Crystal & System & Theory & Remark & Result \\
\hline
bare wurtzite ZnO(10-10) surface & surface Zn atom (bonded to 3 O, and to Cl of the adsorbate; level with the adsorbate-free surface's top heavy atom; Zn-O 1.94 to 2.08 Å, Zn-adsorbate Cl 2.29 Å) beside reacted HCl (split into Cl (on Zn) and H (on O)), surface coverage 0.75 nm⁻² & PBEsol ΔSCF on r2SCAN+rVV10 geometries & its lab check passed, but had no case like this; other products may be lower & XPS chemical shift of Zn 2p3/2 from the substrate component 0.84 eV \\
Co(0001) (clean surface) & Zn atom (bonded to 3 Co of the surface) of the adsorbed product of the step ZnEt* → Zn* + Et* (earlier: ZnEt2 dissociates at its bond to Et), surface coverage 1.19 nm⁻² & PBEsol ΔSCF on r2SCAN+rVV10 geometries & not checked against measurements; the product may have lower forms & work-function-corrected Zn 2p3/2 core-level shift relative to Zn bonded to 2 C in gaseous ZnEt2 (adsorbate-free surface Φ added) -1.99 eV \\
bare β-Si3N4(10-10) & Zn atom (in C2H5Zn; bonded to C, and to 2 N of the surface) of reacted ZnEt2 (split into C2H5Zn (on N) and C2H5 (on Si)), coverage 0.76 per nm² & r2SCAN ΔSCF on r2SCAN+rVV10 geometries & not checked against measurements; other products may be lower & chemical shift of the Zn 2p3/2 binding energy relative to Zn bonded to 2 C in gaseous ZnEt2 -1.28 eV; initial-state part of the Zn 2p3/2 shift (relative to Zn bonded to 2 C in gaseous ZnEt2) -0.02 eV; final-state (screening) part of the Zn 2p3/2 shift (relative to Zn bonded to 2 C in gaseous ZnEt2) -1.26 eV \\
zinc-blende ZnS(110) with one H2S per top-layer Zn, one third dissociated to SH + H & surface Zn atom (bonded to 3 S, and to Br of the adsorbate; 2.0 Å below the adsorbate-free surface's top heavy atom) beside reacted HBr (split into Br (on Zn) and H (on S)), surface coverage 0.82 nm⁻² & r2SCAN ΔSCF on r2SCAN+rVV10 geometries & its lab check passed, but had no case like this; the surface is metastable, as it has a lower form; other products may be lower & XPS chemical shift of Zn 2p3/2 from the substrate component -0.14 eV; initial-state contribution to the Zn 2p3/2 core-level shift relative to the substrate peak -0.36 eV; Zn 2p3/2 XPS shift due to final-state effects, measured from the substrate's own peak 0.22 eV \\
clean β-Ga2O3(010) surface & Zn atom (in C2H5Zn; bonded to C, and to 2 O and Ga of the surface) of reacted ZnEt2 (split into C2H5Zn (on Ga and O) and C2H5 (on Ga)), surface coverage 0.73 nm⁻² & PBEsol ΔSCF on r2SCAN+rVV10 geometries & not checked against measurements; the surface is metastable, as it has a lower form; other products may be lower & chemical shift of the Zn 2p3/2 binding energy relative to Zn bonded to 2 C in gaseous ZnEt2 0.14 eV \\
α-cristobalite SiO2(101) with 4.9 single silanols per nm² & Zn atom (in CH3O3Zn; bonded to 2 O, and to 2 O of the surface) of the adsorbed product of the step O-ZnMe* + O3 → O-Zn(OOOMe)* (earlier: ZnMe2 binds at O-H and loses Me as CH4), coverage 0.61 per nm² & PBEsol ΔSCF on r2SCAN+rVV10 geometries & not checked against measurements; the product may have lower forms & core-level Zn 2p3/2 binding-energy shift (relative to Zn bonded to 2 C in gaseous ZnMe2) -0.56 eV \\